Simulation summary

Zr2SiGe in Fm-3m, at 12 GPa / PBEsol+SOC / density of states within about 0.2 eV of the Fermi level: 1.288 states/eV per atom / mean Fermi velocity: 3.449 10⁵ m/s
monoclinic Ir2Ru3Si5 in C2/m, monoclinic / MS0 / density of states within about 0.2 eV of the Fermi level: 0.180 states/eV per atom